Calculated properties

## C-doped InAlP2 (P-4m2, 1.4×10²¹ cm⁻³, 12.5% of Al sites substituted), chemically ordered alloy, neutral supercell dopants, host r2SCAN lattice constants, m site symmetry, SOC neglected
HSE06 on r2SCAN geometries results
remark: not checked against measurements; another form is close in energy, and other methods may prefer it
E_c(0.21 of Γ→Z) − E_CBM in the undoped host: 0.136 eV
energy of the R conduction valley above the CBM, undoped host: 0.327 eV

## BeSe in F-43m, in tension along [111], other stresses relaxed
RPBE results
remark: the same calculation in r2SCAN missed its lab check
ideal strength in tension (first peak of the true stress vs. strain curve): 10.8 GPa

## alpha-Al2O3 in R-3c, Mg on Al's site next to N on O's site, charge +3, C1 symmetry, local vibrational mode: the highest of 2
r²SCAN results
remark: its lab check passed, but had no case like this
change in harmonic vibrational frequency on ¹⁵N labelling of the ¹⁴N atom of the defect: -23.7 1/cm

## NiAl3 in Pnma, Fe3C-type structure, lattice parameters c < a < b
r²SCAN results
Bader charge of Al on the site beside 3 Ni and 7 Al: 1.46 e
Bader charge of Al on the site beside 3 Ni and 6 Al: 1.33 e
net Bader charge of Ni on the site with 9 Al nearest neighbors: -4.26 e

## clean Ge(100)-p(2×2) surface with asymmetric dimers, C atom (bonded to 3 H and N; one of 8 alike) of intact adsorbed Zr(NMe2)4, surface coverage 0.78 nm⁻²
HSE06 ΔSCF on r2SCAN+rVV10 geometries results
remark: its lab check passed, but had no case like this
BE(C 1s) relative to E_vac of the surface prior to adsorption (single-line experimental calibration): 290.48 eV

## beta-Si3N4 in P63/m, Ti on Si's site next to a vacancy of N, in its lowest form at each charge
r²SCAN results
remark: not checked against measurements
defect relaxation volume in charge state +1 at E_F = E_VBM: 1.0 Å^3
relaxation volume of the defect with charge +1, electron chemical potential at the CBM: 3.3 Å^3
linear strain dependence of the formation energy under in-plane biaxial tension on (001), defect charge +1, Fermi level pinned at the valence band edge: -4 meV/%
lowest slope of formation energy vs. tensile strain among defect orientations, uniaxial stress along [100], charge +1, Fermi level at the valence band maximum: -65 meV/%
upper limit over orientations of the formation energy vs. tensile strain slope, uniaxial stress along [100], charge +1, Fermi energy at the valence band edge: 53 meV/%

## reactant complex of the gas-phase silylation MoH2Cp2 + Si2Cl6 → MoH(SiCl3)Cp2 + SiHCl3, spin multiplicity 1
ωB97M-V//ωB97X-D3(BJ) results
remark: not checked against measurements
H − H(separated reactants) at 298 K: -24.1 kJ/mol

## bare tetragonal SrTiO3(001), SrO-ended, ordered monolayer of the carboxylic acid C13H26O2 (R-COOH → RCOO* + H*, R = dodecyl, H* on a surface anion)
r2SCAN+rVV10 on rev-vdW-DF2 geometries results
remark: not checked against measurements; a small difference, which magnifies errors; at one density or more, includes a rearrangement of the surface
grafting energy per additional molecule between grafting densities of 3.30 and 4.95 nm⁻² (negative = favourable): -2.6 eV

## inward diffusion of H at the Mo(100) surface, the most weakly bound atom of an adsorbed layer of 15.1 H atoms/nm² (12 per cell), with the others left on the surface, from its most stable site on the surface to that up to 2.15 Å deep
r2SCAN+rVV10 on rescaled rev-vdW-DF2 geometries results
remark: not checked against measurements
ZPE-uncorrected overall barrier: 1.17 eV

## Si0.5Ge0.5(100) p(2×2) buckled-dimer surface with 4.9 H atoms nm⁻² adsorbed on the initially clean surface, reaction H(g) → H(surface), periodic surface cell, 1.23 nm² in area
r2SCAN+rVV10 results
remark: this method missed its lab check on metals; one random arrangement of the alloy
avg. reaction energy, zero to current coverage: -3.17 eV

## the gas-phase dissociation Hf(allyl)(NMe2)3 → Hf(allyl)(NMe2)2 + NMe2
ωB97M-V//ωB97X-D3(BJ) results
remark: not checked against measurements
bond dissociation energy at 0 K: 3.59 eV

## one substitutional Sn at a first-layer Si site on Si/Ti-terminated TiSi2(131) (C54 structure), c > b > a cell setting
rev-vdW-DF2 results
remark: this method missed its lab check on pure metals
energy to substitute tin for silicon, with solid α-tin and solid silicon as reservoirs: -0.12 eV
energy of segregation from the corresponding site 4.6 Å deep to this site (negative if favorable): -1.41 eV

## gaseous Ga(SMe)3, name: tris(methanethiolato)gallium
binary-encounter-Bethe (BEB) theory on G0W0 levels//ωB97X-D3(BJ) results
remark: not checked against measurements
total electron-impact ionization cross section at 70 eV: 24.5 Å²
total electron-impact ionization cross section at 100 eV: 23.2 Å²
total electron-impact ionization cross section at 200 eV: 17.9 Å²
total electron-impact ionization cross section at 500 eV: 10.5 Å²
total electron-impact ionization cross section at 1000 eV: 6.37 Å²

## Ti3SiC2 in P6_3/mmc, V_Ti–O complex, energetically most favorable Ti site
PBEsol on rescaled r2SCAN geometries results
remark: not checked against measurements; the lowest interstitial has a host atom off its site, which may take a high barrier to reach; the lone vacancy reconstructs, with one Si atom moved from its own site to a site of Ti
base-10 logarithm of the number of vacancies per host atom needed to bind half of the oxygen atoms at 100 °C: -17.9
base-10 logarithm of the number of vacancies per host atom needed to bind half of the oxygen atoms at 400 °C: -9.9
base-10 logarithm of the number of vacancies per host atom needed to bind half of the oxygen atoms at 800 °C: -6.2

## a-InGaO (In:Ga = 1:2), O atom (bonded to 2 In and 1 Ga; 2.83 Å from the defect) at interstitial H (charge -1; as H on metal; nearest metals Ga at 1.6 Å, Ga at 2.0 Å, Ga at 2.9 Å, Ga at 3.0 Å and In at 3.1 Å)
HSE06 on r2SCAN geometries results
remark: such values missed their lab check; a learned potential made the glass; usually not the lowest form at this charge
C_Q(¹⁷O): 5.54 MHz

## amorphous In-Ga oxide (In:Ga = 1:5), O atom (bonded to 3 Ga at 1.86 to 1.93 Å), defect-free, quenched sample 3
HSE06 on r2SCAN geometries results
remark: such values missed their lab check; a learned potential made the glass
C_Q(¹⁷O): 6.42 MHz

## O vacancy near the interface of SiO2 on relaxed Si0.25Ge0.75(001), 1.4 Å into the amorphous SiO2 from interface 1, total charge 0, reaction: Si-Si + H2 → Si-H + H-Si
RPBE results
remark: one path at one site in one model; the reactants have a lower arrangement; the products have a lower arrangement; not checked against measurements
total-energy change from initial to final state: 0.80 eV

## the gas-phase ligand exchange WHF5 + BH3 → WH2F4 + BH2F
transition-state theory with Eckart tunneling on ωB97M-V//ωB97X-D3(BJ) (ωB97X-V for some structures) results
remark: not checked against measurements; overstated, as the saddle lies below the reactants
decadic logarithm of the reaction rate constant in cm³ per molecule per second at 100 °C in the high-pressure limit: -9.2
decadic logarithm of the reaction rate constant in cm³ per molecule per second at 200 °C in the high-pressure limit: -9.2
decadic logarithm of the reaction rate constant in cm³ per molecule per second at 300 °C in the high-pressure limit: -9.5
decadic logarithm of the reaction rate constant in cm³ per molecule per second at 400 °C in the high-pressure limit: -10.0

## gaseous Ti(NH2)2(NMe2)2, name: diamidobis(dimethylamido)titanium
G0W0@ωB97X-D3(BJ)//ωB97X-D3(BJ) results
remark: not checked against measurements
electron binding energy of occupied level 1, numbered downward from the highest with degenerate levels taken together: 8.1 eV
electron binding energy of occupied level 2, numbered downward from the highest with degenerate levels taken together: 8.3 eV
electron binding energy of occupied level 3, numbered downward from the highest with degenerate levels taken together: 8.8 eV
electron binding energy of occupied level 4, numbered downward from the highest with degenerate levels taken together: 9.4 eV
electron binding energy of occupied level 5, numbered downward from the highest with degenerate levels taken together: 11.1 eV
electron binding energy of occupied level 6, numbered downward from the highest with degenerate levels taken together: 12.1 eV

## wurtzite GaN in P63mc, Cd on Ga's site, charge 0, spin 1/2, about Cs symmetry, nucleus: Ga with 4 N at 1.92 to 1.96 Å, 5.17 Å from the atom with the most spin, mean of 2 alike
DD-PBE0 on HSE06 geometries results
e²qQ/h for ⁶⁹Ga: -6.96 MHz
net unpaired spin inside the atomic Voronoi polyhedron: 0.003 electrons

## SiO2(101) (α-cristobalite, 4.9 Cl/nm²), etch step (*O)SiCl3 + HF(g) → *OH + SiCl3F(g) (HF breaking the last Si-O back bond; once the site has reacted with 2 HCl), simulation box with 1.63 nm² in-plane area
HSE06-D3(BJ)//r2SCAN+rVV10 with a CCSD(T) cluster correction results
remark: not checked against measurements
adsorption energy E_ads before reaction (negative = exothermic): -0.21 eV
reaction energy ΔE_r (free reactants → free products): 0.09 eV
adsorbed product complex energy with respect to the isolated reactants: -0.34 eV
desorption energy E_des of the volatile product: 0.43 eV

## SiC in P6_3mc, Ni_i at the 90° C-core Shockley partial in the basal plane, 4H polytype, Burgers vector 1/3⟨1-100⟩, line along ⟨11-20⟩, glide plane (0001), core structure: glide set, with the single-period reconstruction, one defect per 12.3 Å of line
HSE06 on r2SCAN geometries results
remark: not checked against measurements
equilibrium charge state q at the dislocation core for E_F = E_VBM + E_g/2: 0.00 e
thermodynamically stable defect charge state in bulk, midgap Fermi level: 0.00 e
Fermi level above the bulk VBM at which the defect in the bulk changes between charge states +2 and +1: 0.38 eV
Fermi level above the bulk VBM at which the defect in the bulk changes between charge states +1 and 0: 0.70 eV

## interstitial oxygen near the interface between amorphous HfO2 and monolayer MoS2, 0.1 Å into the monolayer MoS2 from interface 1, bonded to 1 S at charge 0, bonded to 1 H + 1 Hf at charge -2
TASK results
remark: one site in one model; the defect moves or rebonds away from this site; the same calculation in HSE06 missed its lab check
CTL (0/-2) referenced to the VBM of single-layer MoS2: 1.46 eV

## amorphous Zr41Si11N48 with one added B atom, initially placed in the largest voids and relaxed, averaged over sites
r²SCAN results
remark: a learned potential made the glass
QTAIM charge of B at the equilibrium position: 0.15 e
Bader volume of B at its equilibrium site: 10.7 Å^3
magnetic moment of B at rest: 0 μ_B
nearest-neighbour distance from B at its equilibrium position: 1.57 Å